Simulation summary

Compound & Space group & System & Functional & Remark & Substitution energy [eV] \\
\hline
NbW$_{2}$MoS$_{8}$ & P1, #1 & point defect $\mathrm{Bi_{W}}$ (site 1 of 2), 1 out of 6 & r2SCAN+D3(BJ) & - & 4.90 \\
Hf3Te2 & I4/mmm & V substituting for Hf (10-fold site), 1 in 15 & BEEF-vdW & - & 0.65 \\
Ag$_{2}$In$_{2}$GeSe$_{6}$ & Cc, #9 & vanadium substitutional on Ge, 1 out of 4 & GGA-PBEsol & - & -0.39 \\
Ti$_{2}$Rh & I4/mmm, #139 & point defect $\mathrm{Ta_{Rh}}$, 1 out of 9 & HSE & - & 3.60 \\
MgAgSe$_{2}$O$_{6}$ & C2/m, #12 & point defect $\mathrm{Sb_{Se}}$, 1 out of 6 & AM05 & doubtful: it includes the strain energy of another functional's geometry & -0.23 \\
MgW2O6 & Pmn21 & N substituting for O (site 1 of 4), 1 in 24 & N12 & doubtful: it includes the strain energy of another functional's geometry & 2.52 \\
VZn$_{7}$ & Fm$\bar{3}$m, #225 & point defect $\mathrm{Ga_{Zn}}$ (next to 12 Zn), 1 out of 28 & r²SCAN & doubtful & -0.10 \\
CrB-type NbB & Cmcm & Mg substituting for Nb, 1 in 14 & GGA-PBEsol & - & 2.58 \\
ramsdellite TiO2 & Pnma & Ce substituting for Ti, 1 in 8 & GAM & - & 0.13 \\
La$_{5}$Pb$_{3}$S & P6$_{3}$/mcm, #193 & point defect $\mathrm{Sb_{Pb}}$, 1 out of 12 & HSE & - & -1.07 \\
Sc$_{4}$RhCo$_{2}$Zn & R$\bar{3}$m, #166 & point defect $\mathrm{Pt_{Rh}}$, 1 out of 4 & SevenNet-l3i5 (machine-learned potential) & - & -0.51 \\
SrAgSi & I$\bar{4}$m2, #119 & point defect $\mathrm{Au_{Ag}}$, 1 out of 10 & r2SCAN+SOC & doubtful: it includes the strain energy of another functional's geometry & -1.02 \\
Ti$_{3}$Se$_{2}$ & I4/mmm, #139 & point defect $\mathrm{Te_{Se}}$, 1 out of 10 & HSE06+D3(BJ) & doubtful: it includes the strain energy of another functional's geometry & 1.22 \\
SnPSe$_{3}$ & P2$_{1}$/c, #14 & point defect $\mathrm{Bi_{Se}}$ (site 2 of 3), 1 out of 24 & HSE & - & 1.51 \\
double perovskite calcium orthotellurate & - & point defect $\mathrm{P_{O}}$ (site 2 of 3), 1 out of 24 & r2SCAN+D4 & doubtful: it includes the strain energy of another functional's geometry & 6.85 \\
In2Si2O7 & Fd-3m & Cr substituting for Si, 1 in 8 & HSE & - & 2.94 \\